First-principles data

Task: estimate the rev-vdW-DF2 result for solid Zn4(C5H9O)4(Et)4 (C5H9O has SMILES [O-]CC1CCC1) (molecular crystal, space group I41/a, 2 formula units per primitive cell).
Answer: ⟨Zn–C⟩ 1.964 Å, ⟨Zn–O⟩ 2.095 Å, shortest intermolecular hydrogen–hydrogen contact distance 2.21 Å, closest intermolecular C···H contact 2.91 Å, shortest intermolecular carbon–carbon contact distance 3.75 Å and closest intermolecular Zn···C contact 4.29 Å